Calculated properties

compound  symmetry  system  method  remark  result
Cu2CdSnSeS3  Cm  elements: metals  r2SCAN meta-GGA  -  minimum anti-site pair energy 0.24 eV
lithium nitrate  R-3c  -  DD-RSH-CAM  -  calculated band gap Eg 8.6 eV
M'-lutetium tantalate  -  -  r2SCAN meta-GGA  -  calculated band gap Eg 4.6 eV
Sm2MgSe4  Fd-3m  -  HSE06 hybrid DFT  4f levels left out  calculated minimum direct band gap 1.92 eV
Rb2TeSe4  C2/m  neutral selenium vacancy  r²SCAN+rVV10  -  total magnetic moment difference (cell with one vacancy minus perfect cell) 0.00 Bohr magnetons
Bi8Te3  R-3m  -  r²SCAN+D4  -  K0 32 GPa
(1 1 1)-oriented Ta2NbPd3 surface  Pmma  -  r2SCAN meta-GGA  -  surface energy 2.4 J m-2
Nd3AlSe6  Cmc2_1  -  r²SCAN+rVV10  -  G 25 GPa; Young's modulus of elasticity 66 GPa